- a-Si3N4 with an areal density of 4.3 per nm² for NH2 and 4.3 per nm² for NH, reaction [C4H11N]* + HfCl4 → [C4H11N]·HfCl4* at a full inhibitor layer of butylamine (bound by BuNH2 → C4H11N*; 1.7 per nm²), simulation cell cross-section 1.16 nm²: rev-vdW-DF2//r²SCAN+rVV10 (remark: not checked against measurements; an unconfirmed saddle; its edge-sharing tetrahedra may be unusually reactive; one patch of a glass that a learned potential made; the reference layer relaxed to a lower form; the slab has a lower form) transition-state energy (relative to the separated reactants) -0.65 eV, activation barrier (from the adsorbed state) 1.44 eV
- low-cristobalite SiO2(101) carrying 4.9 single (non-geminal) silanols per nm², reaction O-[C3H9Si]* + Ru(EtCp)2 → O-Ru(EtCp)* + [C3H9Si]EtCp (Ru(EtCp)2 = bis(ethylcyclopentadienyl)ruthenium) at a full inhibitor layer of (dimethylamino)trimethylsilane (bound by SiMe3(NMe2) + H* → SiC3H9* + C2H7N; 2.5 per nm²), less one molecule per cell,, simulation cell cross-section 1.63 nm²: optB88-vdW//r²SCAN+rVV10 (remark: not checked against measurements; a higher saddle may lie on the way; from a constrained structure, not a true saddle) transition-state energy (relative to the separated reactants) 2.34 eV, activation barrier (from the adsorbed state) 3.46 eV
- bare Ru(0001), reaction HfCl4 → HfCl3* + Cl* at a full inhibitor layer of acetylacetone (enol) (bound by Hacac → C5H7O2* + ½ H2; 2.5 per nm²), less one molecule per cell,, 1.57 nm² cell: r²SCAN+rVV10 (remark: not checked against measurements) transition-state energy (relative to the separated reactants) -1.91 eV, shift of the transition-state energy by the inhibitor (inhibited less uninhibited surface, each at its best site) 0.91 eV, reaction energy (from the separated reactants to the adsorbed products) -2.49 eV